First-principles data

DFT (r2SCAN) run on tetragonal Ti2WCu in P4/mmm finished: DOS near E_F (about ±0.4 eV) = 0.946 states/eV per atom
hybrid DFT (HSE06) run on tetragonal WPd9Zn2 in P4/mmm, Pt_Pd defect (site 2 of 4), 1/36 substitution finished: DOS near E_F (about ±0.4 eV) = 0.410 states/eV per atom
DFT-PBEsol run on trigonal Sr3Ta2TiO9 in P-3m1, N_O defect (next to 2 Ta), 3.7% N doping finished: DOS near E_F (about ±0.4 eV) = 0.205 states/eV per atom
SCAN+rVV10 run on Ge18S18AsSe17, freestanding sheet finished: DOS near E_F (about ±0.4 eV) = 0.202 states/eV per atom
mBEEF run on monoclinic Mg4Rh2IrAu in C2/m finished: DOS near E_F (about ±0.4 eV) = 0.352 states/eV per atom
TM run on cubic YSc7 in Fm-3m, La_Y defect, 1/4 substitution finished: DOS near E_F (about ±0.4 eV) = 1.809 states/eV per atom
rVV10 run on 2H-TaS2 finished: DOS near E_F (about ±0.4 eV) = 0.654 states/eV per atom
DFT-PBEsol run on BaInP in Pnma, Se substituting for P, 1 in 8 finished: DOS near E_F (about ±0.4 eV) = 0.297 states/eV per atom
DFT (LDA) run on δ-Pd2Al3 finished: DOS near E_F (about ±0.4 eV) = 0.231 states/eV per atom
DFT (r2SCAN) run on VMnCo6 in Amm2 finished: DOS near E_F (about ±0.4 eV) = 1.232 states/eV per atom
DFT (LDA) run on trigonal CaLaAl2Si2 in P-3m1, Ca_i⁰ defect, supercell size: 24 atoms finished: DOS near E_F (about ±0.4 eV) = 0.414 states/eV per atom
OFR2 run on Nb2In5 in P4/mbm finished: DOS near E_F (about ±0.4 eV) = 0.441 states/eV per atom
HSE06+D3(BJ) run on monoclinic HfPtSe3Te in C2/m finished: DOS near E_F (about ±0.4 eV) = 0.089 states/eV per atom
AM05 run on fcc Fe, Ge_Fe defect, 1/27 substitution finished: DOS near E_F (about ±0.4 eV) = 1.257 states/eV per atom, DOS spin polarization near E_F = -43.60 %, max. atomic spin moment m_s = 2.595 μB
DFT (r2SCAN) run on Ca8PdAu5Zn2 in Fmm2 finished: DOS near E_F (about ±0.4 eV) = 0.530 states/eV per atom, mixing energy relative to Ca4Au3Zn and Ca4Pd3Zn in the Pmm2 structure = -0.659 meV/atom
DFT (r2SCAN) run on CuBi, Sb_Bi defect (11-fold site) in a sheet, 1/16 substitution (remark: doubtful) finished: DOS near E_F (about ±0.4 eV) = 0.315 states/eV per atom
DFT-PBEsol run on trigonal Y3Pd2Sn3 in P31m, Cd_Pd defect, 1/6 substitution (remark: doubtful: this method may have relaxed the cell to another structure than the given one) finished: DOS near E_F (about ±0.4 eV) = 0.514 states/eV per atom
DFT (r2SCAN) run on trigonal Ta2Nb4C3N3 in P-3m1, S_N defect (next to 6 Ta), 1/12 substitution finished: DOS near E_F (about ±0.4 eV) = 0.308 states/eV per atom
vdW-DF-cx run on orthorhombic HfWSi in Pnma finished: DOS near E_F (about ±0.4 eV) = 0.398 states/eV per atom
r2SCAN+SOC run on tetragonal Hf5Zr2N7 in I4/mmm, C_N defect (site 2 of 4), 14.3% C doping finished: DOS near E_F (about ±0.4 eV) = 0.273 states/eV per atom
DFT (r2SCAN) run on VMnIr2 in P4/mmm, Rh substituting for Ir, 1 in 16 (remark: doubtful) finished: DOS near E_F (about ±0.4 eV) = 0.826 states/eV per atom, DOS spin polarization near E_F = -35.12 %, total magnetic moment per cell = 15.22 μB, max. atomic spin moment m_s = 3.264 μB
vdW-DF-cx run on ZrPtIn5 in P4/mmm finished: DOS near E_F (about ±0.4 eV) = 0.478 states/eV per atom
hybrid DFT (HSE06) run on tetragonal Sr2IrNi3Sn4 in P-4m2 finished: DOS near E_F (about ±0.4 eV) = 0.452 states/eV per atom
optB88-vdW run on hexagonal Pt2Si3 in P63/mmc, Re_Pt defect, 6.25% Re doping finished: DOS near E_F (about ±0.4 eV) = 0.296 states/eV per atom